* Mg-substituted perovskite BaZrO3 (1 Mg on Ba sites per 8 formula units), stress-free, space group Amm2, pseudocubic axes a ≤ b ≤ c: LDA (remark: not checked against measurements; the cell is polar, so this may be a frozen ferroelectric's response; includes local shifts around the defects) point-charge polarization with formal ionic charges 17.6 μC/cm2
* perovskite SrTiO3 with 2 Na for Sr and 2 Nb for Ti in 8 formula units, one quasi-random cell, stress-free, space group Cm, pseudocubic axes a ≤ b ≤ c: LDA (remark: not checked against measurements; functionals give different space groups; the cell is polar, so this may be a frozen ferroelectric's response; omits the quantum motion that keeps real SrTiO3 non-polar; includes local shifts around the defects) point-charge polarization with formal ionic charges 12.7 μC/cm2
* (Bi, H) co-doped rutile TiO2 (1 Ti-site Bi and 1 interstitial H in 16 f.u.), stress-free P1 cell, most stable atomic arrangement found, axes from the ideal rutile unit cell (a ≤ b): r2SCAN+rVV10 (remark: not checked against measurements; the rutile cell can't hold a distortion that may lower it; functionals disagree on how polar it is; the cell is polar, so this may be a frozen ferroelectric's response; undoped rutile TiO2 comes out much too soft; includes local shifts around the defects) point-charge polarization with formal ionic charges 6.4 μC/cm2
* (111) superlattice composed of the perovskites BaTiO3 and CaTiO3, 2 then 2 cation planes, unstressed, s.g. R3, a ≤ b ≤ c in pseudocubic axes: LDA (remark: not checked against measurements; the cell is polar, so this may be a frozen ferroelectric's response) point-charge polarization with formal ionic charges 23.6 μC/cm2
* perovskite BaTiO3 with 1 Ta for Ti and 1 N for O in 8 formula units, lowest arrangement found, stress-free, space group Cm, pseudocubic axes a ≤ b ≤ c: LDA (remark: not checked against measurements; the cell is polar, so this may be a frozen ferroelectric's response; includes local shifts around the defects) point-charge polarization with formal ionic charges 17.8 μC/cm2
* perovskite BaTiO3 with 1 La for Ba and 1 Sc for Ti in 8 formula units, one quasi-random cell, stress-free, space group R3m, pseudocubic axes a ≤ b ≤ c: LDA (remark: not checked against measurements; the cell is polar, so this may be a frozen ferroelectric's response; includes local shifts around the defects) point-charge polarization with formal ionic charges 17.5 μC/cm2
* anatase TiO2 with 1 B for Ti and 1 F for O in 16 formula units, lowest arrangement found, stress-free, space group P1, the ideal anatase cell's axes a ≤ b: LDA (remark: not checked against measurements; the cell is polar, so this may be a frozen ferroelectric's response; includes local shifts around the defects) point-charge polarization with formal ionic charges 11.4 μC/cm2